First-principles data

P incorporated on the N sublattice (site 1 of 5) in Ti$_{3}$Cr$_{3}$CN$_{5}$ (P3m1, no. 156) (substitution level 1/20) was studied in PBEsol (remark: not the ground state), where its energy of substitution equals 4.35 eV. Within r²SCAN, As substituting for P in Pd5ZnP (P4/mmm) (1 in 4) is found to have an energy of substitution of 0.65 eV. Within r2SCAN+D3(BJ), As incorporated on the S sublattice (site 2 of 2) in TiSn$_{4}$S$_{2}$Se$_{8}$ (P3m1, no. 156) (substitution level 1/6) is found to have an energy of substitution of 1.91 eV. Within PBEsol, Si incorporated on the As sublattice in Sc$_{3}$AsS$_{2}$ (P$\bar{3}$m1, no. 164) (substitution level 1/4) is found to have an energy of substitution of 1.41 eV. Pd incorporated on the Ta sublattice (site 2 of 2) in tantalum triselenide (TaSe$_{3}$) (P2$_{1}$/m, no. 11) (substitution level 1/8) was studied in rVV10, where its energy of substitution equals 2.76 eV. Within PET-OMat-S (machine-learned potential), V substituting for Ga in Ga2Te5 (I4/m) (1 in 8) is found to have an energy of substitution of 1.09 eV. Within PBEsol, As substituting for Sb in Sc4C2SbP (P-6m2) (1 in 4) is found to have an energy of substitution of -0.05 eV. Sc incorporated on the In sublattice in Ni$_{3}$InN (Pm$\bar{3}$m, no. 221) (substitution level 1/8) was studied in r2SCAN+SOC, where its energy of substitution equals -0.94 eV. Within r²SCAN, Pd incorporated on the Ni sublattice (3-fold site) in Ti$_{4}$NbNi$_{3}$Ge$_{4}$ (Pm, no. 6) (substitution level 1/6) is found to have an energy of substitution of -0.24 eV. Within PBEsol, Co incorporated on the Ir sublattice in Ti$_{2}$IrAl$_{3}$ (P6$_{3}$/mmc, no. 194) (substitution level 1/6) is found to have an energy of substitution of 1.08 eV. Within PBEsol, Ga substituting for Ge (site 2 of 4) in SnGe2Se2Te (P3m1) (1 in 12) (remark: doubtful: it relaxed to a cell whose proportions differ from the given one's by over 8%) is found to have an energy of substitution of -0.04 eV. Within PBEsol, Se incorporated on the Cl sublattice (next to 6 Cs) in Cs$_{3}$Ag$_{2}$Cl$_{3}$Br$_{2}$ (Fmmm, no. 69) (substitution level 1/9) is found to have an energy of substitution of 3.17 eV. As substituting for Sn in stannite Cu2CdSnS4 (I-42m) (1 in 4) was studied in r2SCAN+D3(BJ), where its energy of substitution equals 1.77 eV. Within PBEsol, Te substituting for Se in AgInSe2 (R-3m) (1 in 26) is found to have an energy of substitution of 0.41 eV. Al incorporated on the Co sublattice in Ir$_{7}$Co (Fm$\bar{3}$m, no. 225) (substitution level 1/4) was studied in MACE-MPA-0 (machine-learned potential), where its energy of substitution equals -1.83 eV. Within PBEsol, Cr substituting for Ti in HfTi2N (Cmmm) (1 in 18) is found to have an energy of substitution of 1.20 eV. Ga incorporated on the Sn sublattice in kesterite BeCu$_{2}$SnSe$_{4}$ (substitution level 1/4) was studied in PBEsol, where its energy of substitution equals -0.51 eV. Cu incorporated on the Ti sublattice in L12 TiRh$_{3}$ (substitution level 1/8) was studied in r²SCAN, where its energy of substitution equals 3.16 eV. Ti incorporated on the In sublattice in InSbF$_{6}$ (C2/m, no. 12) (substitution level 1/4) was studied in SevenNet-l3i5 (machine-learned potential) (remark: doubtful: it relaxed to a cell whose proportions differ from the given one's by over 8%), where its energy of substitution equals -4.06 eV. As substituting for Se in CaCu2Sb2O4Se2 (P-1) (1 in 8) was studied in PET-OMat-S (machine-learned potential) (remark: doubtful: it includes the strain energy of another functional's geometry), where its energy of substitution equals 0.84 eV. Within r2SCAN+rVV10, Mn incorporated on the Ta sublattice in TaIrSi (Pnma, no. 62) (substitution level 1/8) is found to have an energy of substitution of 1.15 eV. Re incorporated on the Sr sublattice in tetragonal SrCuO$_{2}$ (substitution level 1/8) was studied in PBEsol (remark: doubtful), where its energy of substitution equals 4.77 eV. Within HSE06, C incorporated on the N sublattice (site 2 of 2) in CdSiN$_{2}$ (Pna2$_{1}$, no. 33) (substitution level 1/16) (remark: doubtful: it includes the strain energy of another functional's geometry) is found to have an energy of substitution of 3.51 eV. Within PBEsol, Ru incorporated on the Al sublattice in Zr$_{3}$AlC$_{2}$ MAX phase (P6$_{3}$/mmc, no. 194) (substitution level 1/6) is found to have an energy of substitution of 1.18 eV.